r2SCAN molecular dynamics run on indium monophosphide (InP) (space group F4̄3m), PKA on the In sublattice, PKA bonded to 4 P, 144-atom supercell, T = 0 K, recoil about 3° off [111] and 3° from the direction to a bonded neighbor, impact parameter 0.1 Å with the P atom 2.5 Å ahead (remark: not checked against measurements; from the kinematics of one head-on collision with a free atom) finished: threshold H ion energy for any lasting displacement damage = 330 eV, threshold He ion energy for any lasting displacement damage = 87.6 eV, threshold B ion energy for any lasting displacement damage = 36.2 eV, threshold F ion energy for any lasting displacement damage = 23.4 eV, threshold Ar ion energy for any lasting displacement damage = 14.9 eV, threshold As ion energy for any lasting displacement damage = 11.9 eV
rev-vdW-DF2 run on the reaction AlH(CH3)2* → AlH(CH3)* + CH3* on Al/Cu-terminated θ-CuAl2(101) (remark: this method missed its lab check; it probably has a faster way to split) finished: energy barrier for the surface reaction from the adsorbed initial state = 0.25 eV, apparent activation energy relative to the gas-phase reactant = -1.11 eV